Simulation summary

## Zn/W co-substituted anatase TiO₂ with 1 Zn and 1 W on the Ti sublattice per 8 f.u., most stable of the configurations tested, unstressed P-42m structure, axes as in ideal anatase with a ≤ b
PBEsol on r²SCAN+rVV10 geometries results
remark: not checked against measurements
mean Z*aa(W): 6.35 e
avg. W Born effective charge (BEC, bb component): 6.35 e
Born effective charge along c averaged over all W ions: 7.28 e
mean Z*aa(O): -3.06 e
avg. O Born effective charge (BEC, bb component): -3.06 e
Born effective charge along c averaged over all O ions: -2.68 e